DFT-HSE06 run on Mo on S's site in free-standing monolayer 2H-MoS2 (remark: not checked against measurements) finished: formation energy of the neutral defect with respect to body-centered cubic molybdenum and α-sulfur = 4.98 eV, E^f(q = 0) at the Mo-rich limit = 3.52 eV, E^f(q = 0) at the S-rich limit = 7.90 eV
rev-vdW-DF2 run on F-for-Se substitution in a freestanding 2H-phase WSe2 monolayer (remark: a lower bound, as the guest's own compounds aren't counted; not checked against measurements) finished: neutral-state formation energy, W-rich, relative to F2 gas for F = -1.15 eV, neutral-state formation energy, Se-rich, relative to F2 gas for F = -0.41 eV